r²SCAN run on PdAuZn (Cm) finished: electrons per atom (filled shells, Pd 4d) = 9.5, band centre from the Fermi level (filled shells, Pd 4d) = -2.87 eV, electrons per atom (filled shells, Au 5d) = 9.8, band centre from the Fermi level (filled shells, Au 5d) = -4.80 eV, electrons per atom (filled shells, Zn 3d) = 10, band centre from the Fermi level (filled shells, Zn 3d) = -7.50 eV
r²SCAN+rVV10 run on C12H14CuO7P2 (C2/c) finished: electrons per atom (filled shells, P 3p) = 1.3, band centre from the valence band top (filled shells, P 3p) = -6.20 eV, electrons per atom (filled shells, O 2p) = 5.0, band centre from the valence band top (filled shells, O 2p) = -4.18 eV
r²SCAN run on AgBSe2 (P21) finished: electrons per atom (filled shells, Ag 4d) = 9.8, band centre from the valence band top (filled shells, Ag 4d) = -3.77 eV, electrons per atom (filled shells, B 2p) = 2.3, electrons per atom (filled shells, Se 4p) = 4.4, band centre from the valence band top (filled shells, Se 4p) = -3.47 eV
r²SCAN run on Mg4In3Ga2 (C2/m) finished: electrons per atom (filled shells, In 5s) = 1.3, band centre from the Fermi level (filled shells, In 5s) = -5.52 eV, electrons per atom (filled shells, In 5p) = 2.6, band centre from the Fermi level (filled shells, In 5p) = -3.17 eV, electrons per atom (filled shells, Ga 4s) = 1.3, band centre from the Fermi level (filled shells, Ga 4s) = -6.70 eV
r²SCAN run on Pd2Ag2Bi (C2/m) finished: electrons per atom (filled shells, Pd 4d) = 9.5, band centre from the Fermi level (filled shells, Pd 4d) = -2.58 eV, electrons per atom (filled shells, Ag 4d) = 9.8, band centre from the Fermi level (filled shells, Ag 4d) = -4.81 eV, electrons per atom (filled shells, Bi 6s) = 1.8, band centre from the Fermi level (filled shells, Bi 6s) = -11.29 eV
r²SCAN+rVV10 run on RbSb4F13 (I4/m) finished: electrons per atom (filled shells, Rb 4p) = 6.0, band centre from the valence band top (filled shells, Rb 4p) = -6.95 eV, electrons per atom (filled shells, Sb 5s) = 1.7, band centre from the valence band top (filled shells, Sb 5s) = -4.62 eV, electrons per atom (filled shells, Sb 5p) = 1.2, band centre from the valence band top (filled shells, Sb 5p) = -3.13 eV
r²SCAN run on WRh5 (Cmmm) finished: electrons per atom (filled shells, W 5d) = 4.7, band centre from the Fermi level (filled shells, W 5d) = -3.68 eV, electrons per atom (filled shells, Rh 4d) = 8.2, band centre from the Fermi level (filled shells, Rh 4d) = -3.13 eV
r²SCAN run on Zr5Sn3C (P63/mcm) finished: electrons per atom (filled shells, C 2p) = 3.3, band centre from the Fermi level (filled shells, C 2p) = -3.21 eV
r²SCAN run on Hf12In3Bi (P4/mmm) finished: electrons per atom (filled shells, Hf 5d) = 3.1, band centre from the Fermi level (filled shells, Hf 5d) = -1.64 eV, electrons per atom (filled shells, In 5s) = 1.0, band centre from the Fermi level (filled shells, In 5s) = -6.56 eV, electrons per atom (filled shells, In 5p) = 2.5, band centre from the Fermi level (filled shells, In 5p) = -2.74 eV
r²SCAN run on Yb2Ag7 (Cmcm) finished: electrons per atom (filled shells, Yb 5d) = 1.9, band centre from the Fermi level (filled shells, Yb 5d) = -2.96 eV, electrons per atom (filled shells, Yb 4f) = 13.8, band centre from the Fermi level (filled shells, Yb 4f) = -0.26 eV, electrons per atom (filled shells, Ag 4d) = 9.8, band centre from the Fermi level (filled shells, Ag 4d) = -5.03 eV
r²SCAN+rVV10 run on Y2SnSe4 (Cmcm) finished: electrons per atom (filled shells, Y 4d) = 1.8, electrons per atom (filled shells, Sn 5s) = 1.9, band centre from the valence band top (filled shells, Sn 5s) = -5.49 eV, electrons per atom (filled shells, Sn 5p) = 1.5, electrons per atom (filled shells, Se 4p) = 4.7, band centre from the valence band top (filled shells, Se 4p) = -2.38 eV
r²SCAN run on AgAlGe2O6 (C2/c) finished: electrons per atom (filled shells, Ag 4d) = 9.9, band centre from the valence band top (filled shells, Ag 4d) = -1.65 eV, electrons per atom (filled shells, Al 3p) = 0.7, band centre from the valence band top (filled shells, Al 3p) = -4.72 eV, electrons per atom (filled shells, Ge 4s) = 0.5, band centre from the valence band top (filled shells, Ge 4s) = -8.97 eV
r²SCAN+U+rVV10 run on C4H6NiO6 (P21/c) finished: electrons per atom (filled shells, O 2p) = 4.7, band centre from the valence band top (filled shells, O 2p) = -3.74 eV
r²SCAN run on Ta3GaN (Cmcm) finished: electrons per atom (filled shells, Ta 5d) = 3.8, band centre from the Fermi level (filled shells, Ta 5d) = -3.07 eV, electrons per atom (filled shells, Ga 4s) = 1.1, band centre from the Fermi level (filled shells, Ga 4s) = -7.98 eV, electrons per atom (filled shells, Ga 4p) = 2.4, band centre from the Fermi level (filled shells, Ga 4p) = -3.59 eV
r²SCAN+rVV10 run on Nb3SIBr6 (P3m1) finished: electrons per atom (filled shells, Br 4p) = 5.2, band centre from the valence band top (filled shells, Br 4p) = -3.51 eV
r²SCAN+rVV10 run on Rb3Sc2Br9 (P63/mmc) finished: electrons per atom (filled shells, Rb 4p) = 6.0, band centre from the valence band top (filled shells, Rb 4p) = -9.46 eV, electrons per atom (filled shells, Sc 3d) = 1.6, electrons per atom (filled shells, Br 4p) = 5.5, band centre from the valence band top (filled shells, Br 4p) = -1.47 eV